Simulation summary

Within r2SCAN+rVV10 with HSE06 band edges, C_As in Ca5Sn2As6 (space group Pbam) (at (0.13, 0.8, 0), Wyckoff 4g, synthesis conditions most conducive to this defect) is found to have an E_f(q = 0, EF = E_VBM) of 3.10 eV and an E_f(q = -1, EF = E_VBM) of 3.11 eV.
N on O's site in NaCaSiO3(OH) (space group P21) (site 2a at 0.29 0.69 0.29) was studied in r2SCAN with HSE06 band edges, where its zero-phonon line (ZPL) for electron capture at q = 0 equals 3.98 eV, its relaxation energy for electron capture in charge state 0 equals 1.57 eV, its average vibrational quantum for electron capture by a centre of charge 0 equals 103 meV, its lower limit on the Huang–Rhys factor for electron capture by a center of charge 0 equals 15.3, its classical electron capture barrier ΔEb (initial charge 0) equals 0.92 eV and its PL peak position for radiative electron capture by the 0 charge state equals 2.41 eV.
Within r2SCAN+rVV10 with HSE06 band edges, v_Cd in MgHg2Cd2Te5 (space group I-4m2) (growth conditions most conducive to defect formation) (remark: further charges may be stable) is found to have a formation energy for EF in the middle of the band gap of 1.23 eV.
Within r2SCAN with HSE06 band edges, Al on Dy's site in Dy2O3 (space group Ia-3) (site 8a at 0 0 0) (remark: further charges may be stable) is found to have a zero-phonon line (ZPL) for electron capture at q = +1 of 4.43 eV, a relaxation energy for electron capture in charge state +1 of 1.32 eV, an average vibrational quantum for electron capture by a centre of charge +1 of 56 meV, a lower limit on the Huang–Rhys factor for electron capture by a center of charge +1 of 23.7, a classical electron capture barrier ΔEb (initial charge +1) of 1.82 eV and a PL peak position for radiative electron capture by the +1 charge state of 3.10 eV.